Crystal  Space group  System  Method  Remark  Result
Ga8C4S2TeSe  Imm2  -  HISS  -  DOS within ~0.4 eV of EF 0.193 states/eV per atom
Zr-Ag-Zn-Hg compound Zr8Ag4Zn3Hg  Immm  -  DFT-PBEsol  -  DOS within ~0.4 eV of EF 0.936 states/eV per atom
Sc3As2Se  P63/mmc  uniaxial [0001] strain of -1.5%  mBEEF  -  DOS within ~0.4 eV of EF 0.308 states/eV per atom
palladium gallium tin germanide (Pd8Ga6SnGe)  R3  (0001)-plane biaxial strain: +1%  BEEF-vdW  -  DOS within ~0.4 eV of EF 0.242 states/eV per atom; strain energy Es 1.723 meV atom⁻¹; half-trace of the in-plane stress tensor (compression negative) 1.647 GPa
La5Sn3  P63/mcm  -  DFT (LDA)  -  DOS within ~0.4 eV of EF 1.104 states/eV per atom
Co-Ag-Sn-Bi compound Co3Ag6Sn2Bi  P3m1  -  hybrid DFT (HSE06)  -  DOS within ~0.4 eV of EF 0.286 states/eV per atom; spin polarization near EF -8.01 %; largest atomic spin magnetic moment 2.064 μ_B
Sc-Ag-Cu compound Sc3Ag2Cu  P-3m1  -  DFT-PBEsol  -  DOS within ~0.4 eV of EF 0.949 states/eV per atom; polycrystalline shear modulus in the Voigt-Reuss-Hill approximation 34.63 GPa; VRH-averaged elastic modulus E 92.55 GPa; elastic constant C11 147.1 GPa; elastic constant C12 73.26 GPa; elastic constant C13 61.68 GPa
Co2CuPtIr2Si6  Pm  -  MS-PBEl  doubtful: the cells may differ in a second way, such as a distortion that only some of them made, so their differences needn't come from the stated change  DOS within ~0.4 eV of EF 0.355 states/eV per atom
titanium cadmium bismuth arsenide (Ti15Cd6Bi2As)  Fmmm  -  rev-vdW-DF2  -  DOS within ~0.4 eV of EF 1.039 states/eV per atom
Ti-Co-Ni-Al compound TiCoNi4Al8  P2/m  -  DFT (r2SCAN)  -  DOS within ~0.4 eV of EF 0.376 states/eV per atom; spin polarization near EF 15.33 %; largest atomic spin magnetic moment 1.115 μ_B
Fe-Co-Ni compound FeCo10Ni  Pmm2  P = 5 GPa  DFT (r2SCAN)  -  DOS within ~0.4 eV of EF 0.775 states/eV per atom; spin polarization near EF -65.94 %; largest atomic spin magnetic moment 2.707 μ_B
Zr3Ni4Ge2Si2  Immm  +1% biaxial strain in the (010) plane  r²SCAN-L  -  DOS within ~0.4 eV of EF 0.413 states/eV per atom